surface reaction WOF2_ads → WOF_ads + F_ads on single-crystal W(110) by r2SCAN+rVV10//rev-vdW-DF2 (remark: the same calculation in rev-vdW-DF2 missed its lab check) -> Ea from the adsorbed reactant 0.19 eV, energy of the activated complex relative to the reactant in the gas phase -4.88 eV
ZnInGaO4 (R3m, rhombohedral), zinc-site silicon, ordered structure, +2 charge state, defect concentration 1×10²⁰ cm⁻³, electron-phonon scattering neglected by r2SCAN + T-matrix and Boltzmann transport (remark: this method missed its lab check on dopants that give free carriers; the real, disordered material conducts heat much less well) -> average phonon-defect scattering rate at 0.5 THz due to the mass difference only 0.0016 ns⁻¹, average phonon-defect scattering rate at 1 THz due to the mass difference only 0.027 ns⁻¹, average phonon-defect scattering rate at 1.5 THz due to the mass difference only 0.14 ns⁻¹, average phonon-defect scattering rate at 2 THz due to the mass difference only 0.52 ns⁻¹, average phonon-defect scattering rate at 3 THz due to the mass difference only 6.2 ns⁻¹, average phonon-defect scattering rate at 4 THz due to the mass difference only 17 ns⁻¹
a-Si3N4 surface bearing 4.3 NH2 groups and 4.3 NH groups per nm², reaction N-H* + Hf(OiPr)4 → N-Hf(OiPr)3* + iPrOH (Hf(OiPr)4 = tetraisopropoxohafnium) at a full inhibitor layer of acetic acid (bound by AcOH + NH2* → C2H3O2* + NH3; 4.3 per nm²), less one molecule per cell,, surface cell area 1.16 nm² by optB88-vdW//r2SCAN+rVV10 (remark: not checked against measurements; its edge-sharing tetrahedra may be unusually reactive; one patch of a glass that a learned potential made; the slab has a lower form) -> energy of the transition state with respect to the separated reactants -0.52 eV, ΔETS, inhibited minus uninhibited surface, each at its best site 0.74 eV, energy of the adsorbed products relative to the separated reactants -0.85 eV, overall reaction energy, separated reactants to separated products -0.65 eV
amorphous SiO2 surface with an OH density of 4.1 nm⁻², reaction [C4H7O2]* + HfCl4 → Cl* + [C4H7O2]HfCl3 at a full inhibitor layer of butanoic acid (bound by nPrCOOH + OH* → C4H7O2* + H2O; 3.4 per nm²), 1.45 nm² supercell, gas pressure 10 Pa by transition-state theory on rev-vdW-DF2//r2SCAN+rVV10 (remark: not checked against measurements; an unconfirmed saddle; one patch of a glass that a learned potential made; the slab has a lower form; with estimated vibrations) -> Arrhenius activation energy Ea with the adsorbed state as initial state, T = 250 °C 1.54 eV, log10 of the rate constant from the adsorbed state in s⁻¹ at 250 °C -1.7, log10 of the back-reaction rate constant in s⁻¹ at 250 °C 1.3, log10 of the reactive uptake coefficient at 250 °C -6.5
zinc-blende GeSi, germanium-site boron, ordered structure, -1 charge state, defect concentration 1×10²⁰ cm⁻³, electron-phonon scattering neglected by PBEsol (partly with r2SCAN force constants) + T-matrix and Boltzmann transport (remark: the same calculation in r2SCAN missed its lab check on dopants that give free carriers; the real, disordered material conducts heat much less well) -> κ_lat at 300 K with the defects modeled as pure mass disorder 74.5 W/m-K, lattice thermal conductivity at 300 K with defect scattering from force-constant changes only 84.7 W/m-K
loss of one H atom from adsorbed CH3CH to the surface, forming CH3C* and H*, on Si-terminated TaSi2(10-12) by rev-vdW-DF2 -> stretched C-H bond length in the TS geometry (bond breaking) 1.58 Å, rigid-slab imaginary frequency at the first-order saddle point, given as a positive number 1016 1/cm, net Bader charge of the adsorbate at the transition state -1.63 e, ZPE correction to the forward barrier -0.14 eV
pristine Rh(111), C atom (bonded to 2 H, C and S) of intact adsorbed EtSH, coverage 1.01 × 10¹⁴ cm⁻² by RPBE ΔSCF on r2SCAN+rVV10 geometries (remark: not checked against measurements; at best metastable, as a reacted form is lower) -> core-level C 1s binding-energy shift (relative to C bonded to 2 H, C and S in gaseous EtSH, after adding the adsorbate-free surface's work function) -1.50 eV
oxygen vacancy near the a-HfO2/a-SiO2 interface, site in the amorphous SiO2 film, 3.1 Å off interface 1, CN = 2 (Si) by HISS (remark: one site in one model; a metastable level in HSE06; the same calculation in HSE06 missed its lab check) -> defect level (+2/+1) above EV of a-HfO2 3.92 eV, defect level (+1/0) above EV of a-HfO2 2.84 eV
gas-phase electron-impact dissociative ionization e + AlCl(OH2) → Al(OH2)⁺ + Cl + 2e by PBE0-D3(BJ)//ωB97X-D3(BJ) (remark: not checked against measurements) -> thermochemical onset at 0 K 10.26 eV
fcc Cu/fcc Ir (111) interface, lowest-energy of 3 small configurations, bottom to top, 13:12 surface-cell matching, strain up to 1.7%, close-packed rows rotated 16° between crystals, ~25% of atoms randomly swapped between the two interface planes by r²SCAN (remark: this method missed its lab check; the mixing is imposed, and needn't be stable) -> Wad (Ir on Cu, demixing energy included) 3.23 J/m2
slab model of the tetragonal ZrO2 (100) surface (P42/nmc, free-standing, 8 cation layers), indices for (a, b, c) = (3.6, 3.6, 5.2) Å, 1 H2O(ads) per 37 Å² on each side by one-shot HSE06 on r2SCAN+rVV10 orbitals and geometries (remark: the same calculation in r2SCAN+rVV10 missed its lab check; it may have no barrier to the lower form; only metastable) -> surface energy (mean of both faces, relative to the crystal and free H2O at 0 K) 0.68 J/m2
the gas-phase ion-pair formation e⁻ + BMe2(NSi2H6) → BMe2⁺ + NSi2H6⁻ + e⁻ by r2SCAN-D4//ωB97X-D3(BJ) (remark: not checked against measurements) -> thermochemical onset at 0 K 8.63 eV
monoclinic HfO2 (P21/c), Mg on Hf's site, charge -1, spin 1/2, about C1 symmetry, nucleus: O with 3 Hf at 2.04 to 2.18 Å, 2.71 Å from the atom with the most spin by HSE06 (remark: this charge is never the stable one) -> smallest-magnitude principal value of the ¹⁷O hyperfine tensor -2.10 MHz, principal component of A(¹⁷O) with the second-largest magnitude -2.47 MHz, largest-magnitude principal value of the ¹⁷O hyperfine tensor -26.6 MHz, core spin-polarisation contribution to A_iso(¹⁷O) 6.67 MHz
TiSi2 (Fddd, orthorhombic), isolated 1.07 nm thick (001) slab, a < b < c setting, 5 atomic layers thick, ordered H adlayer on the top surface at 5.1 atoms/nm², T = 300 K, transport along [100] by r²SCAN (remark: not checked against measurements) -> width-normalized ballistic conductance at ΔEF = -0.2 eV 6.98 G₀/nm, width-normalized ballistic conductance at ΔEF = -0.1 eV 6.58 G₀/nm, width-normalized ballistic conductance at ΔEF = +0.1 eV 5.95 G₀/nm, width-normalized ballistic conductance at ΔEF = +0.2 eV 7.09 G₀/nm
polar orthorhombic (Pca21) ZrO2 with Nb on 12.5% of the cation sites and compensating vacancies on 3.12% of the cation sites, stress-free, one quasi-random Zr27Nb4O64 cell, uniform polarization reversal through the tetragonal structure by LDA (remark: the same calculation in r2SCAN+rVV10 missed its lab check; the tetragonal structure is distorted; real films switch at far lower fields) -> Ec (intrinsic, max. path slope, forward) 9.8 MV/cm, intrinsic Ec from the steepest slope of the path (backward) 9.5 MV/cm
ZnO (wurtzite, P6_3mc), fully relaxed cell by HSE06 (remark: not checked against measurements) -> squared thickness-mode coupling factor k_t² 7.1 %